Simulation summary

chalcopyrite AgInS₂ (space group No. 122), -1.5% uniaxial strain along [110] by GLLB-SC → calculated minimum direct band gap 1.522 eV [expt.: unstrained AgInS2 (chalcopyrite, I-42d): band gap 1.9 eV (direct, at unspecified low temperature, electroreflectance)]
double perovskite Ba₂CdOsO₆ by PBEsol+SOC → average DOS within approximately ±0.2 eV of the Fermi level 0.524 states/eV per atom, highest spin moment of any atom 1.040 μB, magnitude of the largest atomic orbital magnetic moment 0.297 μB
YInTa₂O₈ (space group No. 3) by r²SCAN → mass density 7.682 g/cm^3, ⟨dNN⟩ 1.972 angstrom, cell length a 4.992 angstrom, length of lattice vector b 5.765 angstrom, c 5.216 angstrom, ∠(a, c) of the conventional cell 92.70 °
Mn2RuPd6 (space group Fmmm) by GGA-PBEsol (remark: doubtful) → average DOS within approximately ±0.2 eV of the Fermi level 1.050 states/eV per atom, spin polarization near EF 39.35 %, highest spin moment of any atom 3.447 μB
Ti₃Cu₄ (space group No. 139), -1.6% uniaxial strain along [001] by PBEsol+DMFT → largest screened d-shell local moment in the paramagnetic phase 0.367 μB, maximum instantaneous local moment of a d shell 1.696 μB, quasiparticle mass enhancement factor m*/mb 1.337
MnOsSi₂ (space group No. 4), at 3 GPa by GGA-PBEsol → average DOS within approximately ±0.2 eV of the Fermi level 0.617 states/eV per atom, spin polarization near EF -35.07 %, highest spin moment of any atom 0.772 μB
AgI3 (space group R-3m), at 3 GPa by PET-OMAD-S+D3(BJ) (machine-learned potential) → mean atomic volume 32 Å³ per atom
Mo₂In₂C (space group No. 194) by r²SCAN → heat of formation -0.1 eV atom⁻¹
NaIBr₂ (space group No. 166) by PBEsol+D3 (remark: doubtful: it relaxed to a cell whose proportions differ from the given one's by over 8%) → orientationally averaged effective hole mass (harmonic average) 1.154 mₑ
Sb₂B₃N₅ (space group No. 119) by r²SCAN → average DOS within approximately ±0.2 eV of the Fermi level 0.120 states/eV per atom
CsSc₅S₈ (space group No. 12) by HSE06 → calculated minimum direct band gap 2.740 eV
H₄NiO₂Br₂ (space group No. 12) by M08-SO → net magnetic moment μ 0.2 μB per atom
HfCuGa (space group No. 62) by MS-B86bl → average DOS within approximately ±0.4 eV of the Fermi level 0.599 states/eV per atom
MnCo2Pb (space group Fm-3m) by WC → average DOS within approximately ±0.2 eV of the Fermi level 0.413 states/eV per atom, Fermi velocity averaged over the Fermi surface 4.885 10⁵ m/s, spin polarization near EF 53.48 %, highest spin moment of any atom 3.261 μB
CsHfCl₃ (space group No. 194) by LDA → mean atomic volume 25 Å³ per atom
Hf₄ZrBN₄ (space group No. 87) by vdW-DF2 → average DOS within approximately ±0.2 eV of the Fermi level 0.265 states/eV per atom